- the gas-phase reaction NiF2 → NiF + F: PBE0-D3(BJ) Ni-F internuclear distance to the outgoing ligand in the undissociated reactant 1.698 angstrom, summed Wiberg-Mayer bond order to the departing ligand 0.59, reciprocal of the compliance constant of the bond that breaks 442 N/m, q_Bader(LG), reactant (LG = leaving group) -0.66 e, unrelaxed electronic dissociation energy 496 kJ mol⁻¹